Relaxed structures from a DFT study of Fe on Al's site in GaAl3P4 (P-43m)

They can include metastable forms and reference structures, such as a clean host or a free molecule. Learned potentials proposed many of the starting structures, and made any amorphous part.

A periodic cell (Al17FeGa6P24, charge +1), relaxed in DD-RSH-CAM:
48
Lattice="-5.4726 -5.4726 5.4726 -5.4726 5.4726 5.4726 -5.4726 0 -10.9453" pbc="T T T"
P -6.778 1.461 -6.92
Al -8.224 -2.698 -5.468
Ga -10.911 -0.011 -5.465
Ga -5.43 0.023 -5.492
Al -8.198 2.779 -5.476
P -6.837 -1.348 -4.13
P -9.557 1.383 -4.117
P -9.653 -4.003 -4.014
P -12.236 -1.453 -4.014
Al -8.22 -0.009 -2.773
Fe -10.954 -2.731 -2.728
Al -13.673 -0.01 -2.701
Al -2.737 -0.005 -2.736
Al -10.946 2.737 -2.737
Al -5.484 2.735 -2.716
P -9.659 -1.454 -1.457
P -4.099 -1.385 -1.379
P -6.869 1.347 -1.378
P -12.336 1.385 -1.356
P -9.568 4.091 -1.372
P -15.06 -1.347 -1.345
Al -8.217 -2.769 -0.018
Ga -10.982 -0.011 -0.01
Ga -5.48 -0.015 -0.012
Ga -0.041 0.026 0.019
Al -8.207 2.721 0.005
P -6.861 -1.387 1.35
P -9.575 -4.088 1.383
P -12.335 -1.351 1.394
P -9.572 1.339 1.355
P -4.124 1.373 1.373
P -6.848 4.089 1.379
Al -5.461 -2.739 2.715
Al -8.209 -0.022 2.735
Al -2.721 0.025 2.698
Al -10.938 2.735 2.709
Al -13.7 0.028 2.771
Al -5.484 2.734 2.761
P -6.843 -4.088 4.09
P -9.557 -1.386 4.121
P -4.085 -1.352 4.082
P -6.849 1.339 4.119
P -12.297 1.373 4.097
Al -8.201 -2.769 5.49
Ga -10.94 -0.015 5.48
Al -8.213 2.722 5.469
P -9.552 1.346 6.848
P -6.849 4.092 6.844

A periodic cell (Al17FeGa6P24, charge +1, net moment 2 μB), relaxed in DD-RSH-CAM with forces of up to 0.15 eV/Å left:
48
Lattice="-5.4726 -5.4726 5.4726 -5.4726 5.4726 5.4726 -5.4726 0 -10.9453" pbc="T T T"
Ga -5.497 0.027 -10.916
P -6.857 -1.355 -9.555
P -6.95 1.376 -6.804
Al -8.163 -2.732 -5.507
Ga -10.936 -0.02 -5.455
Ga -5.435 0.02 -5.502
Al -8.259 2.754 -5.437
P -9.472 -4.092 -4.124
P -6.823 -1.364 -4.132
P -9.599 1.362 -4.079
Al -8.165 0.019 -2.778
Fe -10.947 -2.763 -2.748
Al -2.735 -0.006 -2.734
Al -5.454 2.72 -2.747
Al -10.946 2.756 -2.737
P -4.09 -1.382 -1.378
P -12.296 1.367 -1.401
P -6.84 1.379 -1.381
P -9.556 4.114 -1.395
P -9.477 -1.345 -1.35
Al -8.158 -2.772 0.003
Ga -10.963 -0.013 -0.017
Ga -5.476 -0.009 -0.015
Al -8.209 2.739 -0.014
P -9.554 -4.099 1.357
P -12.298 -1.392 1.365
P -6.839 -1.368 1.373
P -9.559 1.359 1.357
P -4.135 1.36 1.381
P -6.855 4.09 1.38
Al -5.497 -2.745 2.749
Al -13.639 -0.006 2.729
Al -8.212 -0.014 2.737
Al -2.776 -0.004 2.735
Al -10.93 2.739 2.72
Al -5.493 2.732 2.752
P -6.864 -4.096 4.121
P -9.585 -1.372 4.097
P -4.117 -1.389 4.111
P -12.284 1.362 4.088
P -6.863 1.356 4.12
P -4.129 4.107 4.124
Al -8.261 -2.763 5.471
Ga -10.945 -0.008 5.485
Al -8.212 2.741 5.489
P -6.953 -1.346 6.841
P -9.59 1.389 6.854
Al -8.263 0.027 8.241

A periodic cell (Al17FeGa6P24, charge +1, net moment 4 μB), relaxed in DD-RSH-CAM:
48
Lattice="-5.4726 -5.4726 5.4726 -5.4726 5.4726 5.4726 -5.4726 0 -10.9453" pbc="T T T"
P -6.857 1.361 -6.83
Al -8.211 -2.731 -5.479
Ga -5.465 -0.025 -5.475
Al -8.209 2.742 -5.466
P -9.557 -4.099 -4.092
P -6.854 -1.376 -4.106
P -9.574 1.379 -4.106
Al -8.185 0.023 -2.758
Fe -10.964 -2.751 -2.735
Al -5.48 -2.734 -2.742
Al -2.74 -0.003 -2.733
Al -10.941 2.739 -2.742
P -4.104 -1.375 -1.381
P -9.551 -1.337 -1.371
P -12.32 1.386 -1.38
P -6.835 1.382 -1.374
P -9.563 4.091 -1.373
Al -8.2 -2.771 -0.011
Ga -10.97 0.01 -0.002
Ga -5.465 0 -0.005
Al -8.204 2.728 0.001
P -9.573 -4.106 1.361
P -12.301 -1.38 1.373
P -6.849 -1.369 1.361
P -1.38 -1.377 1.374
P -9.569 1.374 1.379
P -4.104 1.367 1.385
P -6.851 4.1 1.379
Al -10.923 -2.741 2.74
Al -5.488 -2.744 2.741
Al -13.673 -0.024 2.734
Al -8.208 -0.009 2.736
Al -2.742 -0.014 2.74
Al -5.478 2.736 2.737
P -6.848 -4.103 4.116
P -9.567 -1.364 4.11
P -4.117 -1.372 4.101
P -12.313 1.361 4.084
P -6.855 1.38 4.096
P -4.099 4.094 4.099
Al -8.214 -2.751 5.487
Ga -10.954 -0.006 5.476
Ga -5.467 0.012 5.465
Al -8.22 2.733 5.473
Ga -5.482 5.454 5.477
P -9.591 1.383 6.843
P -6.857 -1.333 6.857
Al -8.238 0.023 8.22

A periodic cell (Al17FeGa6P24, charge +2, net moment 1 μB), relaxed in DD-RSH-CAM:
48
Lattice="-5.4726 -5.4726 5.4726 -5.4726 5.4726 5.4726 -5.4726 0 -10.9453" pbc="T T T"
P -6.907 1.301 -6.783
P -9.578 4.108 -6.832
Al -8.19 -2.704 -5.494
Ga -10.913 0.024 -5.499
Ga -5.406 -0.016 -5.453
Al -8.231 2.768 -5.447
P -9.529 -4.149 -4.144
P -6.846 -1.368 -4.104
P -9.577 1.371 -4.093
Al -8.174 0.032 -2.764
Fe -10.958 -2.738 -2.723
Al -2.733 -0.013 -2.743
Al -10.95 2.743 -2.736
Al -5.471 2.729 -2.728
P -4.093 -1.377 -1.383
P -12.32 1.371 -1.375
P -6.843 1.381 -1.357
P -9.566 4.086 -1.376
P -9.518 -1.323 -1.329
Al -8.18 -2.773 0.013
Ga -10.977 0.022 0.021
Ga -5.471 -0.017 -0.017
Ga -0.068 -0.009 -0.015
Al -8.204 2.737 0.008
P -9.564 -4.09 1.384
P -12.315 -1.369 1.38
P -6.842 -1.366 1.367
P -9.553 1.364 1.378
P -4.126 1.378 1.367
P -6.839 4.091 1.38
Al -5.48 -2.744 2.721
Al -8.207 -0.019 2.738
Al -2.766 -0.012 2.688
Al -10.93 2.736 2.729
Al -5.483 2.735 2.743
Al -13.662 -0.008 2.782
P -6.855 -4.091 4.086
P -9.581 -1.369 4.099
P -4.11 -1.377 4.096
P -12.292 1.38 4.095
P -6.863 1.37 4.097
Al -8.236 -2.769 5.455
Ga -10.948 -0.014 5.48
Al -8.218 2.731 5.469
P -6.897 -1.32 6.798
P -9.58 1.374 6.833
P -6.858 4.087 6.847
Al -8.244 0.027 8.238

A periodic cell (Al17FeGa6P24, charge +2, net moment 3 μB), relaxed in DD-RSH-CAM:
48
Lattice="-5.4726 -5.4726 5.4726 -5.4726 5.4726 5.4726 -5.4726 0 -10.9453" pbc="T T T"
P -6.843 -1.362 -9.562
P -6.888 1.39 -6.819
P -9.583 4.113 -6.829
Al -8.185 -2.728 -5.499
Ga -10.914 -0.009 -5.478
Ga -5.411 0.008 -5.476
Al -8.238 2.769 -5.447
P -9.547 -4.076 -4.1
P -6.843 -1.362 -4.124
P -9.585 1.369 -4.093
Al -8.191 0.005 -2.77
Fe -10.933 -2.752 -2.748
Al -2.727 -0.023 -2.738
Al -10.952 2.739 -2.733
Al -5.479 2.725 -2.732
P -4.095 -1.379 -1.379
P -12.315 1.37 -1.38
P -6.854 1.363 -1.37
P -9.568 4.105 -1.393
P -9.553 -1.364 -1.342
Al -8.181 -2.781 0.01
Ga -10.98 0.002 0.012
Ga -5.475 -0.02 -0.013
Ga -0.035 0.009 -0.006
Al -8.21 2.737 -0.008
P -9.562 -4.093 1.391
P -12.324 -1.369 1.385
P -6.851 -1.368 1.368
P -9.561 1.369 1.369
P -4.133 1.369 1.368
P -6.838 4.082 1.377
Al -5.478 -2.74 2.722
Al -8.218 -0.021 2.738
Al -2.751 0.008 2.702
Al -10.933 2.743 2.725
Al -13.663 0.01 2.753
Al -5.476 2.731 2.755
P -6.851 -4.087 4.091
P -9.58 -1.38 4.104
P -4.098 -1.374 4.096
P -12.291 1.378 4.095
P -6.861 1.358 4.11
Al -8.238 -2.778 5.461
Ga -10.945 -0.013 5.479
Al -8.209 2.739 5.48
P -6.89 -1.37 6.85
P -9.576 1.379 6.842
Al -8.242 0.017 8.232
